r²SCAN gives Al4ZnAs4S (space group R3m, no. 160) (ε_biax = +2.4% in the (0001) plane) a volume of 23.1 Å³ per atom. optB88-vdW predicts that Sr2GeTe5 (space group Cm) (remark: doubtful: it includes the strain energy of another functional's geometry) has a formation energy of -0.79 eV per atom. r²SCAN+rVV10 gives ordered GeSe0.5S0.5 (space group Cm, no. 8) a formation energy of -0.28 eV per atom. MS1 gives AlBP2 (space group P3m1, no. 156) (ε_[1-100] = +1.5%, uniaxial) a calculated band gap of 1.00 eV. r²SCAN gives AlZnSc2 (space group P4/mmm, no. 123) (ε_biax = +3% in the (110) plane) a lattice constant a of 3.363 Å, a lattice constant c of 6.992 Å, a density of 3.830 g/cm³, a mean distance to the nearest neighbour of 2.894 Å, a shortest distance from Zn to its first shell of neighbours of 2.876 Å and a longest distance from Zn to its first shell of neighbours of 2.958 Å. MS-PBEl predicts that CaY2TiO6 (space group R3) has a calculated band gap of 3.95 eV. r²SCAN gives Al2BeTe3Se (space group P1, no. 1) (ε_[100] = +3%, uniaxial) a lattice constant a of 5.936 Å, a lattice constant b of 5.718 Å, a lattice constant c of 7.029 Å, a density of 4.474 g/cm³, a mean distance to the nearest neighbour of 2.419 Å and a shortest distance from Te to its first shell of neighbours of 2.482 Å. GGA-PBEsol predicts that ZnAuPt (space group I4mm, no. 107) has a density of states within about 0.2 eV of the Fermi level of 0.282 states/eV per atom, a mean Fermi velocity of 9.742 10⁵ m/s, a shear modulus (Hill average) of 46.62 GPa, a Young's modulus (Hill average) of 129.1 GPa, an elastic constant C11 of 268.6 GPa and an elastic constant C12 of 128.9 GPa. DFT-LDA gives MnCo4Fe (space group P6/mmm, no. 191) (ε_[0001] = +2.4%, uniaxial) (remark: doubtful) a magnetic moment of 0.60 μB per atom. PET-OMat-S (machine-learned potential) gives GaCuPd2 (space group P4/mmm, no. 123) an elastic constant C44 of 72.02 GPa, a Poisson's ratio (Hill average) of 0.333, a longitudinal speed of sound in a polycrystal of 4.684 km/s, a transverse speed of sound in a polycrystal of 2.345 km/s and an elastic Debye temperature of 323.6 K. GGA-PBEsol predicts that VNbO5 (space group Pmn21, no. 31) (remark: doubtful: it includes the strain energy of another functional's geometry) has an energy of mixing from V2O5 and Nb2O5 in the Pmmn structure of 19.94 meV/atom. r²SCAN gives Sn3Cd5Se8 (space group R-3m, no. 166) (ε_biax = +1.5% in the (0001) plane) a lowest optical phonon at the zone centre (negative if imaginary) of 38.31 cm⁻¹. GGA-PBEsol gives Zn2Ni2WTi (space group P-3m1, no. 164) a volume of 12.8 Å³ per atom. HSE06+D3(BJ) gives SbScSe2Te (space group Cm) a calculated band gap of 0.89 eV. r²SCAN predicts that ferroelectric TaLiO3 (space group R3c, no. 161) (at 5 gigapascals) has a lattice constant a of 5.070 Å, a lattice constant c of 13.69 Å, a density of 7.715 g/cm³, a mean distance to the nearest neighbour of 1.921 Å, a shortest distance from Li to its first shell of neighbours of 1.984 Å and a longest distance from Li to its first shell of neighbours of 2.243 Å. In the lab, TaLiO3 (R3c) at ambient pressure shows a density of 7.454 g/cm³. In the lab, TaLiO3 (rhombohedral perovskite, R3c) at ambient pressure shows a = 5.153, c = 13.78 Å. TPSS gives ε-FeSi (space group P213) a volume of 10.7 Å³ per atom. HSE03 gives Ga2BP3 (space group P3m1, no. 156) a calculated band gap of 1.36 eV. BEEF-vdW gives Zr3S5Se (space group R3, no. 146) a formation energy of -1.58 eV per atom. r²SCAN predicts that TiNbN2 (space group Pmc21, no. 26) has a phonon-limited resistivity at 300 K of 55.3 μΩ cm. B3PW91 gives GaAlAsSb (space group Cc, no. 9) a calculated band gap of 1.90 eV. rVV10 predicts that MgCaSbCl (space group R-3m, no. 166) has a volume of 27.5 Å³ per atom. r²SCAN predicts that MoTa3Si2C2 (space group P3m1, no. 156) (lattice fixed to that of Ta3MoGa2C2) has a phonon-limited resistivity at 300 K of 52.1 μΩ cm. SOGGA gives GaPtZr (space group P63/mmc, no. 194) (ε_[11-20] = +1.5%, uniaxial) (remark: without LO-TO splitting) a highest zone-center phonon of 269 cm⁻¹. PET-OMat-S (machine-learned potential) gives Mo3TiTa2 (space group P4/mmm, no. 123) an elastic constant C44 of 12.29 GPa, a Poisson's ratio (Hill average) of 0.430, a longitudinal speed of sound in a polycrystal of 4.501 km/s, a transverse speed of sound in a polycrystal of 1.579 km/s and an elastic Debye temperature of 209.8 K. HSEsol predicts that ZnAgIn2Al6 (space group Amm2) has a density of states within about 0.4 eV of the Fermi level of 0.285 states/eV per atom, a shear modulus (Hill average) of 28.62 GPa, a Young's modulus (Hill average) of 75.36 GPa, a highest zone-centre vibration of the computed cell of 372.3 cm⁻¹, a Poisson's ratio (Hill average) of 0.317 and a longitudinal speed of sound in a polycrystal of 4.669 km/s. GGA-PBEsol gives ordered In0.25Ga0.75As (space group I-42m, no. 121) (at 1.5 gigapascals) a calculated smallest direct gap of 0.275 eV. When In0.25Ga0.75As (alloy, F-43m) is measured, the band gap is 1.18 eV (film, strained on GaAs, optical measurement). HSE predicts that Ga2NiRh3 (space group P2/m, no. 10) (lattice fixed to that of Rh3PtGa2) has a density of states within about 0.2 eV of the Fermi level of 0.342 states/eV per atom, a spin polarisation near the Fermi level of -13.39 % and a largest spin moment on one atom of 1.336 μB. HSE gives SnZn2Zr2 (space group Cmmm, no. 65) a volume of 18.9 Å³ per atom. GGA-PBEsol predicts that GaRh2BaP (space group Fmm2, no. 42) has a volume of 19.8 Å³ per atom. r²SCAN+D3(BJ) gives SiTe2 (space group Ibam) (+0.75% biaxial strain in the (001) plane) an energy relative to the unstrained cell of 0.294 meV/atom and a mean in-plane stress, positive in tension of 0.181 GPa. HSE predicts that ZnNiRhSc (space group F-43m, no. 216) has a calculated band gap of 0.00 eV. HSE gives IrRb4O4 (space group C2/m, no. 12) a calculated band gap of 2.25 eV.